Formula	Symmetry	System	Theory	Result
ZrCu$_9$In$_2$	R$\bar{3}$m, rhombohedral	neutral In monovacancy, 36 atoms per supercell, pure elements as reference	r2SCAN	defect formation enthalpy ΔH$_f$ 1.5 eV
Zr$_2$BTe	P6$_3$/mmc, hexagonal	-	PBEsol+SOC	N(E) within ~0.4 eV of E$_F$ 0.453 states/eV per atom